| Crystal | Case | Functional | Remark | log10 of the rate constant from the adsorbed state in s⁻¹ at 250 °C |
|---|---|---|---|---|
| bare Cu(111) | reaction HCOOH → CHO2* + H* (by C-H scission), 0.88 nm² cell, gas at 10 Pa | transition-state theory on optB88-vdW//r²SCAN+rVV10 | r2SCAN+rVV10 missed its lab check on sticking probabilities; with estimated vibrations | 2.1 |
| a-Al₂O₃ with a surface OH coverage of 7.2 per nm² | reaction O-H* + AlMe2(OiPr) → O-AlMe(OiPr)* + CH4 (AlMe2(OiPr) = isopropoxodimethylaluminium) at a full inhibitor layer of (dimethylamino)trimethylsilane (bound by SiMe3(NMe2) + H* → SiC3H9* + C2H7N; 2.7 per nm²), A = 1.11 nm², P = 10 Pa | transition-state theory on HSE06-D3(BJ)//r²SCAN+rVV10 | not checked against measurements; one patch of a glass that a learned potential made; the slab has a lower form; with estimated vibrations | 0.3 |
| methylated amorphous SiO2 (a model of SiOCH), with 2.8 Si-CH3 and 1.4 OH per nm², carrying the product of O-H* + Ru(EtCp)(dmpd) → O-Ru(EtCp)* + Hdmpd | reaction Ru(EtCp)* + H2 → RuH* + EtCpH, A = 1.45 nm², P = 10 Pa | transition-state theory on ωB97M-V//r²SCAN+rVV10 | not checked against measurements; from a constrained structure, not a true saddle; one patch of a glass that a learned potential made; the precursor's own reaction is doubtful; the slab may have a lower form; with estimated vibrations | 4.5 |
| a-HfO₂ with a surface OH coverage of 6.7 per nm² | reaction O-H* + Ru(tmm)(CO)3 → O-Ru(CO)3(tmm·H)* (Ru(tmm)(CO)3 = tricarbonyl(trimethylenemethane)ruthenium) at a full inhibitor layer of butylphosphonic acid (bound by BuPO3H2 + OH* → PC4H10O3* + H2O; 3.3 per nm²), A = 1.19 nm², P = 10 Pa | transition-state theory on optB88-vdW//r²SCAN+rVV10 | not checked against measurements; a higher saddle may lie on the way; from a constrained structure, not a true saddle; one patch of a glass that a learned potential made; with estimated vibrations | -13.0 |